Simulation summary

Within DFT-r2SCAN, tetragonal SrPd$_{2}$Ge$_{2}$ in I4/mmm (remark: metallic, and in good metals electrons carry most of the heat) is found to have an electronic thermal conductivity by Wiedemann Franz at 300 K of 24 W/(m K), a bulk over shear modulus of 2.44, a longitudinal sound speed of 4.17 km/s, a transverse sound speed of 2.15 km/s, a mean sound speed of 2.41 km/s, a Debye temperature of 264 K and a minimum lattice thermal conductivity of 0.64 W/(m K).